Calculated properties

Formula & System & Functional & Bi–Te nearest-neighbour bond length for charge -2 [Å] & Distance of the Bi atom from the lattice site, charge -2 [Å] \\
\hline
2H-molybdenum ditelluride & substitutional bismuth impurity at the molybdenum site & DD-RSH-CAM & 2.94 & 0.35 \\